First-principles data

Ta-terminated rock-salt TaN(111)/fcc Ir(111) interface, listed from the bottom up, matched at 3:4 surface cells, strained by up to 0.5%, each crystal's close-packed rows turned from the last one's by 30°
functional: DFT-r2SCAN
remark: an idealized interface
interlayer spacing (between the lower TaN and the upper Ir): 2.22 Å
shortest N-Ir distance (between the lower TaN and the upper Ir): 3.57 Å
shortest Ta-Ir distance (between the lower TaN and the upper Ir): 2.47 Å

the CsCl-type RuAl(110) / 4 atomic planes of hcp Ti(0001) / CsCl-type RuAl(110) junction, listed from the bottom up, matched at 6:10:6 surface cells, strained by up to 1.1%, each crystal's close-packed rows turned from the last one's by 19° then 19°
functional: DFT-r2SCAN
remark: an idealized interface
interlayer spacing (between the Ti and the upper RuAl): 2.28 Å
shortest Ti-Al distance (between the Ti and the upper RuAl): 2.63 Å
shortest Ti-Ru distance (between the Ti and the upper RuAl): 2.32 Å

hcp Ru(0001) / D022 Al3Ta(112) junction, listed from the bottom up, matched at 13:3 surface cells, strained by up to 2%, each crystal's close-packed rows turned from the last one's by 21°
functional: DFT-r2SCAN
remark: an idealized interface
interlayer spacing (between the lower Ru and the upper Al3Ta): 2.25 Å
shortest Ru-Al distance (between the lower Ru and the upper Al3Ta): 2.46 Å
shortest Ru-Ta distance (between the lower Ru and the upper Al3Ta): 2.47 Å

L12 Al3Sc(111) / 3 atomic planes of Ta-terminated rock-salt TaN(111) / L12 Al3Sc(111) junction, listed from the bottom up, matched at 4:13:4 surface cells, strained by up to 2.1%, each crystal's close-packed rows turned from the last one's by 14° then 14°, the two leads aligned
functional: DFT-r2SCAN
remark: an idealized interface
interlayer spacing (between the TaN and the upper Al3Sc): 2.41 Å
shortest N-Al distance (between the TaN and the upper Al3Sc): 3.58 Å
shortest N-Sc distance (between the TaN and the upper Al3Sc): 3.77 Å
shortest Ta-Al distance (between the TaN and the upper Al3Sc): 2.65 Å
shortest Ta-Sc distance (between the TaN and the upper Al3Sc): 2.84 Å

fcc Ir(111)/N-terminated rocksalt TiN(111)/fcc Ir(111) heterostructure with a TiN thickness of 11 atomic planes, listed from the bottom up, matched at 16:13:16 surface cells, strained by up to 0.5%, each crystal's close-packed rows turned from the last one's by 14° then 14°, the two leads aligned
functional: DFT-r2SCAN
remark: an idealized interface; a lower structure may exist
interlayer spacing (between the lower Ir and the TiN): 1.87 Å
shortest Ir-N distance (between the lower Ir and the TiN): 1.99 Å
shortest Ir-Ti distance (between the lower Ir and the TiN): 2.94 Å

the hcp Ru(0001) / 3 atomic planes of Ta-terminated WC-type TaN(0001) / hcp Ru(0001) junction, listed from the bottom up, matched at 16:13:16 surface cells, strained by up to 1.4%, each crystal's close-packed rows turned from the last one's by 14° then 14°
functional: DFT-r2SCAN
remark: an idealized interface; a layer is distorted or partly rebuilt; a lower structure may exist
interlayer spacing (between the TaN and the upper Ru): 2.27 Å
shortest N-Ru distance (between the TaN and the upper Ru): 3.65 Å
shortest Ta-Ru distance (between the TaN and the upper Ru): 2.47 Å

hcp Ru(0001) / L12 Ni3Si(111) junction, listed from the bottom up, matched at 13:4 surface cells, strained by up to 0.2%, each crystal's close-packed rows turned from the last one's by 14°
functional: DFT-r2SCAN
remark: an idealized interface
interlayer spacing (between the lower Ru and the upper Ni3Si): 2.20 Å
shortest Ru-Si distance (between the lower Ru and the upper Ni3Si): 2.39 Å
shortest Ru-Ni distance (between the lower Ru and the upper Ni3Si): 2.41 Å

C54 TiSi2(001) / 7 atomic planes of N-terminated rock-salt TiN(111) / bcc Mo(110) junction, listed from the bottom up, matched at 7:18:20 surface cells, strained by up to 3.1%, each crystal's close-packed rows turned from the last one's by 15° then 0°, with a the shortest axis and c the longest
functional: DFT-r2SCAN
remark: an idealized interface; a lower structure may exist
interlayer spacing (between the lower TiSi2 and the TiN): 1.27 Å
shortest Si-N distance (between the lower TiSi2 and the TiN): 1.68 Å
shortest Si-Ti distance (between the lower TiSi2 and the TiN): 2.66 Å
shortest Ti-N distance (between the lower TiSi2 and the TiN): 1.98 Å
shortest Ti-Ti distance (between the lower TiSi2 and the TiN): 2.83 Å

the fcc Cu(111) / bcc Mo(001) junction, listed from the bottom up, matched at 9:5 surface cells, strained by up to 1.1%, each crystal's close-packed rows turned from the last one's by 16°
functional: DFT-r2SCAN
remark: an idealized interface
interlayer spacing (between the lower Cu and the upper Mo): 0.91 Å
shortest Cu-Mo distance (between the lower Cu and the upper Mo): 2.50 Å

bcc W(110)/bcc W(110) contact with a bcc Ta(110) interlayer 4 atomic planes thick, listed from the bottom up, strained by up to 2.7%, close-packed rows parallel
functional: DFT-r2SCAN
remark: an idealized interface
interlayer spacing (between the Ta and the upper W): 2.28 Å
shortest Ta-W distance (between the Ta and the upper W): 2.79 Å

bcc Mo(110) / Si-terminated fluorite CoSi2(111) junction, listed from the bottom up, matched at 15:8 surface cells, strained by up to 2.4%, each crystal's close-packed rows turned from the last one's by 5°
functional: DFT-r2SCAN
remark: an idealized interface; a layer is distorted or partly rebuilt
interlayer spacing (between the lower Mo and the upper CoSi2): 1.75 Å
shortest Mo-Si distance (between the lower Mo and the upper CoSi2): 2.40 Å
shortest Mo-Co distance (between the lower Mo and the upper CoSi2): 2.64 Å

hcp-Ru(0001)/FeB-type-TiSi(010) interface, listed from the bottom up, matched at 15:3 surface cells, strained by up to 1.6%, each crystal's close-packed rows turned from the last one's by 8°
functional: DFT-r2SCAN
remark: an idealized interface
interlayer spacing (between the lower Ru and the upper TiSi): 2.08 Å
shortest Ru-Si distance (between the lower Ru and the upper TiSi): 2.32 Å
shortest Ru-Ti distance (between the lower Ru and the upper TiSi): 2.34 Å

the fcc Ag(111) / hcp Ru(0001) junction, listed from the bottom up, matched at 12:13 surface cells, strained by up to 1.6%, each crystal's close-packed rows turned from the last one's by 16°
functional: DFT-r2SCAN
remark: an idealized interface
interlayer spacing (between the lower Ag and the upper Ru): 2.43 Å
shortest Ag-Ru distance (between the lower Ag and the upper Ru): 2.85 Å

fcc Au(111) / bcc Mo(110) junction, listed from the bottom up, matched at 14:15 surface cells, strained by up to 1%, close-packed rows parallel
functional: DFT-r2SCAN
remark: an idealized interface
interlayer spacing (between the lower Au and the upper Mo): 2.36 Å
shortest Au-Mo distance (between the lower Au and the upper Mo): 2.78 Å

Ti-terminated rock-salt TiN(111)/fcc Al(111) interface, listed from the bottom up, strained by up to 3%, close-packed rows parallel
functional: DFT-r2SCAN
remark: an idealized interface
interlayer spacing (between the lower TiN and the upper Al): 2.24 Å
shortest N-Al distance (between the lower TiN and the upper Al): 3.81 Å
shortest Ti-Al distance (between the lower TiN and the upper Al): 2.80 Å

bcc Mo(110) / one sheet of h-BN / bcc Mo(110) junction, listed from the bottom up, matched at 7:9:7 surface cells, strained by up to 1.3%, each crystal's close-packed rows turned from the last one's by 6° then 6°, taking the sheet's zigzag rows
functional: r²SCAN+rVV10
remark: an idealized interface; a layer is distorted or partly rebuilt
interlayer spacing (between the h-BN and the upper Mo): 2.63 Å
shortest B-Mo distance (between the h-BN and the upper Mo): 2.50 Å
shortest N-Mo distance (between the h-BN and the upper Mo): 2.19 Å

hcp Ti(0001) / Si-terminated fluorite CoSi2(111) junction, listed from the bottom up, matched at 12:7 surface cells, strained by up to 1.1%, each crystal's close-packed rows turned from the last one's by 11°
functional: DFT-r2SCAN
remark: an idealized interface
interlayer spacing (between the lower Ti and the upper CoSi2): 1.81 Å
shortest Ti-Si distance (between the lower Ti and the upper CoSi2): 2.49 Å
shortest Ti-Co distance (between the lower Ti and the upper CoSi2): 2.59 Å

hcp Ru(0001) / 7 atomic planes of N-terminated rock-salt TiN(111) / fcc Rh(111) junction, listed from the bottom up, matched at 9:7:9 surface cells, strained by up to 1.4%, each crystal's close-packed rows turned from the last one's by 19° then 19°
functional: DFT-r2SCAN
remark: an idealized interface
interlayer spacing (between the lower Ru and the TiN): 1.77 Å
shortest Ru-N distance (between the lower Ru and the TiN): 2.00 Å
shortest Ru-Ti distance (between the lower Ru and the TiN): 2.83 Å

Ti-terminated rock-salt TiN(111) / bcc W(110) junction, listed from the bottom up, matched at 9:10 surface cells, strained by up to 0.9%, close-packed rows parallel
functional: DFT-r2SCAN
remark: an idealized interface
interlayer spacing (between the lower TiN and the upper W): 2.34 Å
shortest N-W distance (between the lower TiN and the upper W): 3.57 Å
shortest Ti-W distance (between the lower TiN and the upper W): 2.71 Å

hcp Ru(0001) / 4 atomic planes of fcc Ir(111) / hcp Ru(0001) junction, listed from the bottom up, strained by up to 0.4%, close-packed rows parallel
functional: DFT-r2SCAN
remark: an idealized interface
interlayer spacing (between the Ir and the upper Ru): 2.17 Å
shortest Ir-Ru distance (between the Ir and the upper Ru): 2.68 Å

hcp-Ru(0001)/CsCl-type-RhAl(110) interface, listed from the bottom up, matched at 15:8 surface cells, strained by up to 1.9%, close-packed rows parallel
functional: DFT-r2SCAN
remark: an idealized interface
interlayer spacing (between the lower Ru and the upper RhAl): 2.28 Å
shortest Ru-Al distance (between the lower Ru and the upper RhAl): 2.58 Å
shortest Ru-Rh distance (between the lower Ru and the upper RhAl): 2.67 Å

hcp Ru(0001)/ZrN(001)/hcp Ru(0001) sandwich with 4 atomic layers of rock-salt ZrN, listed from the bottom up, matched at 5:3:5 surface cells, strained by up to 1.4%, each crystal's close-packed rows turned from the last one's by 14° then 14°
functional: DFT-r2SCAN
remark: an idealized interface
interlayer spacing (between the ZrN and the upper Ru): 2.47 Å
shortest N-Ru distance (between the ZrN and the upper Ru): 2.32 Å
shortest Zr-Ru distance (between the ZrN and the upper Ru): 2.56 Å

bcc Mo(110) / 9 atomic planes of O-terminated monoclinic MoO2(010) / hcp Ru(0001) junction, listed from the bottom up, matched at 23:6:27 surface cells, strained by up to 4%, each crystal's close-packed rows turned from the last one's by 5° then 24°
functional: DFT-r2SCAN
remark: an idealized interface; a layer is distorted or partly rebuilt; a lower structure may exist
interlayer spacing (between the MoO2 and the upper Ru): 1.79 Å
shortest O-Ru distance (between the MoO2 and the upper Ru): 1.98 Å
shortest Mo-Ru distance (between the MoO2 and the upper Ru): 2.40 Å

Al-terminated θ-CuAl2(110) / 3 atomic planes of Ta-terminated rock-salt TaN(111) / Al-terminated θ-CuAl2(110) junction, listed from the bottom up, matched at 3:7:3 surface cells, strained by up to 2.1%, each crystal's close-packed rows turned from the last one's by 17° then 17°
functional: DFT-r2SCAN
remark: an idealized interface; a layer is distorted or partly rebuilt
interlayer spacing (between the lower CuAl2 and the TaN): 2.07 Å
shortest Al-N distance (between the lower CuAl2 and the TaN): 3.37 Å
shortest Al-Ta distance (between the lower CuAl2 and the TaN): 2.61 Å
shortest Cu-N distance (between the lower CuAl2 and the TaN): 3.21 Å
shortest Cu-Ta distance (between the lower CuAl2 and the TaN): 2.63 Å